## NHNH adsorbate on Rh(100)
rev-vdW-DF2 results
change in zero-point energy upon adsorption: 0.09 eV
total net Bader charge summed over the adsorbate atoms: -0.44 e
adsorption-induced work function change at a coverage of one adsorbate per 1.16 nm²: -0.68 eV
highest harmonic vibrational frequency of the adsorbate: 3339 cm^-1

## reaction Ti(CH3CH(CH3)O)4(g) + 3 Al(CH3)3(g) → Al3Ti(s) + 4 CH3CHCH2(g) + 5/3 CH3CCH(g) + 4 CO(g) + 73/6 H2(g)
RPBE//rev-vdW-DF2 results
remark: this method missed its lab check, putting depositions too far uphill
electronic energy of reaction: 16.66 eV
Gibbs reaction energy at 200 °C, all gases at 1 bar each: 3.23 eV
Gibbs reaction energy at 300 °C, all gases at 1 bar each: 0.98 eV
Gibbs reaction energy at 400 °C, all gases at 1 bar each: -1.27 eV

## 4H-SiC (space group P6₃mc, no. 186), Cl_C-Cᵢ, on the hexagonal site of C, net spin 0 μB at charge +1 and 1 μB at charge 0, in a metastable form at charge +1
HISS results
remark: it has rearranged away from the named sites; such values missed their lab check
luminescence band width at 0 K for capture of a hole by the defect with charge 0: 0.47 eV

## monoclinic ZrO₂ (space group P2₁/c, no. 14), Mg_Zr-Ta_Zr, charge 0, spin 1/2, about C1 symmetry, nucleus: O with 3 Zr at 2.06 to 2.22 Å, 2.64 Å from the atom with the most spin
PBEsol on HSE06 geometries results
remark: this charge is never the stable one
Fermi contact hyperfine coupling a_iso of ¹⁷O: -10.3 MHz
¹⁷O dipolar hyperfine coupling T (A∥ = a_iso + 2T): -15.4 MHz
¹⁷O CQ: -1.77 MHz
Voronoi atomic spin population ρ: 0.099 electrons

## monoclinic HfO₂ (space group P2₁/c, no. 14), Ti_Hf-Y_Hf, charge 0, spin 1/2, about C1 symmetry, nucleus: O with 3 Hf at 2.16 to 2.19 Å and 1 O at 2.26 Å, with the most spin
hybrid DFT (HSE06) results
remark: a lower, rearranged state exists
Fermi contact hyperfine coupling a_iso of ¹⁷O: -57.2 MHz
¹⁷O dipolar hyperfine coupling T (A∥ = a_iso + 2T): -105 MHz
¹⁷O CQ: -10.7 MHz
quadrupolar asymmetry parameter ηQ: 0.11
Voronoi atomic spin population ρ: 0.659 electrons
s-orbital spin population in the atom's PAW sphere: 0.012 electrons

## an extra Co atom in amorphous Zn2SiO4, charge 0, mean over cells' lowest sites
r²SCAN+rVV10 on r²SCAN geometries results
remark: not checked against measurements; a learned potential made the glass; charge or spin leaves the guest in some cells
incorporation energy with respect to bulk Co: 1.03 eV
E_sol (ref. free Co atom): -3.87 eV

## α-cristobalite SiO2(101) with 4.9 single silanols per nm², reaction O-ZnMe* + NH3 → O-Zn(NH2)* + CH4 (co-reactant's ligand exchange; following O-H* + ZnMe2 → O-ZnMe* + CH4; the grafted Zn is bonded to one O of the surface), 1.63 nm² cell
rev-vdW-DF2//r²SCAN+rVV10 results
remark: not checked against measurements
adsorption energy E_ads of the reactant (negative = exothermic): -0.82 eV
reaction energy from separated reactants to separated products: -0.26 eV
energy of the separated products relative to the separated reactants for the best site identified: -0.55 eV
reaction energy from isolated reactants to adsorbed products (before desorption): -0.33 eV
desorption energy of the gas-phase product: 0.07 eV

## amorphous GaZnO_x (Ga/Zn = 2/1), Ga atom (neighbours O at 1.82, 1.87 and 1.89 Å; H at 1.59 Å; nearest metal Zn at 2.95 Å; 1.59 Å from the defect) at an O vacancy holding one H (charge +1; as H on metal; the missing O was bonded to 2 Ga and 1 Zn; nearest metals Ga at 1.9 Å, Zn at 2.0 Å, Ga at 2.5 Å, Ga at 2.5 Å and Zn at 3.5 Å)
r²SCAN ΔSCF results
remark: not checked against measurements; a learned potential made the glass; includes a lasting rearrangement of the glass; without the cell's charged background, about 0.2 eV higher per unit of positive charge
ΔEB(Ga 2p) with respect to the pristine-film Ga average: 0.33 eV

## bilayer of α-In2Se3-type Al2Te3 (fourfold side up) on α-In2Se3-type Al2Te3 (fourfold side down) in AbBcA CaBbC stacking, sites lettered from the bottom, anions in capitals
rev-vdW-DF2 with spin-orbit coupling results
remark: not checked against measurements
calculated E_gap: 0.62 eV

## polar Pca2₁ HfO₂ containing Gd on 6.25% of cation sites together with compensating O-site vacancies on 1.56% of O sites, (111) film at +1% biaxial strain, one quasi-random Hf30Gd2O63 cell, uniform polarization reversal with oxygen crossing the cation planes, through Pbcm
r²SCAN+rVV10 results
remark: this method missed its lab check; real films switch at far lower fields
intrinsic coercive field from max. dE/dP along the path, forward switching: 19.4 MV/cm
intrinsic coercive field from max. dE/dP along the path, backward switching: 18.6 MV/cm

## single W adatom on a pseudomorphic two-layer Ag film on W(110)
transition-state theory on r²SCAN+rVV10 results
remark: not checked against measurements; a lower site may have been missed; the adatom is metastable, as it's lower once it enters or rearranges the surface; a lower route may have been missed; the added element's arrangement is assumed; the prefactor is assumed, and may be tenfold off
exchange rate per path with a surface atom at 25 °C: 0.69 s⁻¹
exchange rate per path with a surface atom at 100 °C: 220 s⁻¹
exchange rate per path with a surface atom at 250 °C: 150000 s⁻¹
exchange rate per path with a surface atom at 400 °C: 5.9e+06 s⁻¹

## reaction Ru(EtCp)(dmpd)* → Ru(cyclo[C(CHCH3)CHCHCHCH])(dmpd)* + H* on Ru(0001) precovered with 7.5 CO per nm², 1.59 nm² cell, dmpd: 2,4-dimethylpentadienyl
r²SCAN+rVV10//rev-vdW-DF2 results
remark: the same calculation in rev-vdW-DF2 missed its lab check on clean surfaces' barriers; any barrier to entering the layer is left out
saddle-point energy with respect to the gaseous reactant: -1.83 eV

## lead interstitial in hydrogenated silicon nitride glass (SiN:H), 20 at.% hydrogen, charge +1, mean over cells' lowest sites
DFT (r2SCAN) results
remark: this method missed its lab check; the glass is a bond-switching model; the guest binds to a flaw of the glass in some cells
nearest-neighbor distance of Pb: 2.56 Å

## clean (0001) surface of cobalt, C atom (bonded to H, C and S, and to Co of the surface; one of 2 alike) of intact adsorbed thiophene, coverage 1.19 per nm²
RPBE ΔSCF on r²SCAN+rVV10 geometries results
remark: not checked against measurements; at best metastable, as a reacted form is lower
core-level C 1s binding-energy shift (relative to C bonded to H, C and S in gaseous thiophene, after adding the adsorbate-free surface's work function): -1.32 eV

## HfSi2 (space group Cmcm), free-standing 3.89 nm thick (010) film, 26 atomic layers, both faces Si-terminated and cut 2.10 Å above the next Hf layer
PBEsol on rescaled r²SCAN geometries results
remark: not checked against measurements
excess energy with respect to bulk at 0 K with diamond-cubic silicon as the reference for surplus atoms: 0.090 eV atom⁻¹
E_excess/A_nominal at 0 K (surplus atoms vs. diamond Si): 1.76 J/m^2

## O-deficient, Gd-doped monoclinic Hf₀.₇₅Zr₀.₂₅O₂ (P21/c), 6.25% of cation sites holding Gd and 1.56% of O sites empty for charge neutrality, stress-free, one quasi-random Hf23Zr7Gd2O63 cell
DFT-LDA results
remark: not checked against measurements
ε∞ (mean): 4.98